Compound & Space group & Case & Theory & Remark & Result & experiment \\
\hline
trigonal B$_2$NP & P3m1 & - & DFT (r2SCAN) & - & CBM effective mass 0.40 m_0 & - \\
monoclinic HfIr$_2$NiSi$_4$ & Pm & - & DFT (r2SCAN) & - & average of the 10 shortest interatomic distances from the Ir site 2.674 Å & - \\
cubic Ru$_3$Sb & Pm$\bar{3}$m & - & DFT-PBE & without LO-TO splitting & highest Γ-point phonon frequency 205 cm^-1 & - \\
η2-AlCu & C2/m & +2% equibiaxial strain in (001) & EAM (force field) & - & strain energy per atom 8.467 meV per atom; mean in-plane stress σ$_∥$ (positive = tensile) 4.732 GPa & - \\
WPtS3Te & P3m1 & - & PBE+D3(BJ) & - & mean atomic volume 19.5 Å3/atom & - \\
trigonal Mo$_2$SSe$_2$Te & P3m1 & uniaxial strain ε = -1.5% along [0001] & MACE-MPA-0+D3(BJ) (machine-learned potential) & - & mean atomic volume 20.3 Å3/atom & - \\
trigonal ZrPb$_3$S$_4$Se$_4$ & P3m1 & with the lattice vectors of ZrSn$_3$S$_4$Se$_4$ & DFT-PBE & - & average DOS within approximately ±0.4 eV of the Fermi level 0.365 states/eV per atom & - \\
Sc2InGaO6 & P-3m1 & - & AM05 & - & formation enthalpy -2.53 eV/atom & - \\
rhombohedral TiSn$_3$S$_8$ & R$\bar{3}$m & - & DFT (r2SCAN) & - & CBM effective mass 0.59 m_0 & - \\
cubic ZrC (zirconium carbide) & F$\bar{4}$3m & with the lattice vectors of SnC & DFT-PBEsol & - & average nearest-neighbour interatomic distance 2.177 Å; average of the 4 shortest interatomic distances from the Zr site 2.177 Å & - \\
trigonal lithium niobate & - & +0.75% equibiaxial strain in (0001) & DFT-PBE & - & ε$_{zz}$ (z normal to the (0001) plane) -0.406 % & - \\
tetragonal Rb$_4$FeSbCl$_{12}$ & P4/mmm & -2% equibiaxial strain in (001) & MACE-MPA-0 (machine-learned potential) & - & mean atomic volume 30.5 Å3/atom & - \\
PbZnSeTe & P3m1 & - & HSE06@PBE & - & theoretical band gap E$_g$ 0.78 eV & - \\
zircon-type lanthanum phosphate & - & - & PBE0+D3(BJ)-ATM & - & theoretical band gap E$_g$ 7.96 eV & LaPO4 (P21/c): band gap = 8.7 eV \\
BaZnF4 & Cmc21 & +1% uniaxial strain along [100], other dimensions held & HSE06@PBE & - & theoretical direct band gap 7.104 eV & - \\
tetragonal PbCaTi$_2$O$_6$ & P4/mmm & - & optB86b-vdW & doubtful & direction-averaged hole mass m$_h$ (harmonic mean) 1.423 m_0 & - \\